First-principles data

[HSE] diamond cubic Si, Sc interstitial (Sc_i), charge +1, spin 1, about C3v symmetry, nucleus: Si with 4 Si at 2.34 to 2.45 Å and 1 Sc at 2.82 Å, 2.82 Å from the atom with the most spin, mean of 3 alike (remark: the ground state is unsure; the isotropic part lacks core polarization): isotropic ²⁹Si hyperfine coupling a = -2.24 MHz, axial ²⁹Si hyperfine coupling b (A∥ = a + 2b) = -4.72 MHz
[r2SCAN-D4//ωB97X-D3(BJ)] gas-phase ion-pair formation e⁻ + isoprene → CH2CHC(CH2)2⁺ (rearranged) + H⁻ + e⁻, parent molecule: 2-methyl-1,3-butadiene (remark: not checked against measurements): thermochemical threshold energy at 0 K = 10.91 eV
[B2GP-PLYP-D3(BJ)//ωB97X-D3(BJ)] gaseous P(OEt)3, name: triethoxyphosphine (remark: not checked against measurements): vertical ionization energy = 8.85 eV, adiabatic ionization energy = 7.71 eV
[HSE06 on r2SCAN+rVV10 geometries] 180° polarization domain wall on the (010) plane of orthorhombic HfO2 (space group No. 29, Pca2_1), with the tetragonal pattern reversed and the polar layers in register, which is locally Pbca, strained across the polar axis by -1.5% along a and 0% along b (remark: not checked against measurements): calculated band gap (of a single domain, on the supercell's k-mesh) = 6.12 eV, calculated band gap (with the walls, on the supercell's k-mesh) = 6.03 eV, valence band edge relative to a single domain's = -0.01 eV, conduction band edge relative to a single domain's = -0.10 eV
[PBE0-D3(BJ)] gaseous Co(CO)3(NO): Co-C distance (centre to ligand) = 1.802 Å, Co-N distance (centre to ligand) = 1.649 Å, intrinsic atomic orbital charge on the central Co = 0.70 e, Bader charge on the central Co = 0.70 e
[HSE06 + one-dimensional multiphonon theory] β-Si3N4, Si antisite on the N site complexed with a N vacancy (Si_N–V_N), on the N site with 3 Si neighbours at a mean 1.74 Å and the N site with 3 Si neighbours at a mean 1.74 Å, net spin 0 μB at charge -2 and 1 μB at charge -3 (remark: the repulsion is overstated; such values missed their lab check badly, and real capture can be far faster): direct multiphonon capture cross-section at 300 K (electron capture at charge -2) = 3.3e-20 cm², direct multiphonon capture cross-section at 150 K (electron capture at charge -2) = 9.2e-22 cm², direct multiphonon capture cross-section at 450 K (electron capture at charge -2) = 1.8e-19 cm², direct multiphonon capture coefficient at 300 K (electron capture at charge -2) = 4.6e-13 cm³/s, activation energy of the capture cross-section near 300 K (electron capture at charge -2) = 0.12 eV
[transition-state theory on PBEsol with r2SCAN+rVV10's prefactor] single W adatom on one layer of pseudomorphic Au on Ru(0001) (remark: not checked against measurements; the adatom is metastable, as it's lower once it enters or rearranges the surface; functionals disagree on its spin; the added element's arrangement is assumed): rate per path of hopping in the easiest direction (25 °C) = 8.2e+09 s⁻¹, rate per path of hopping in the easiest direction (100 °C) = 2.6e+10 s⁻¹, rate per path of hopping in the easiest direction (250 °C) = 9.4e+10 s⁻¹
[rev-vdW-DF2//r2SCAN+rVV10] bare TiN(100) surface, (1-ethyl-1,4-cyclohexadiene)(ethylbenzene)ruthenium adsorbed on a full inhibitor layer of pyridine (bound by pyridine → C5H4N* + ½ H2; 4.5 per nm²), less one molecule per cell,, 1.78 nm² cell (remark: not checked against measurements; its electronic state is in doubt): molecular adsorption energy (negative if bound) = -0.55 eV